First-principles data

[r²SCAN] low-density amorphous InGaZnO4 (4.75 g/cm³), Zn atom (bonded to 4 O at 1.88 to 2.27 Å), melt-quench model no. 5, without defects (remark: such values missed their lab check; a learned potential made the glass): C_Q (e²qQ/h) of ⁶⁷Zn = -31.0 MHz, asymmetry ηQ of the quadrupole coupling tensor = 0.88